First-principles data

HSE06+D3 gives I3LiSn (space group Cmc21) a theoretical E_gap of 2.71 eV. DFT-r2SCAN gives FePt6Ta (space group P4/mmm) a net spin moment of 0.00 Bohr magnetons per atom.